## Ba2Cu5S6Y [No. 12]
GGA-PBE results
mean electron effective mass: 0.57 electron masses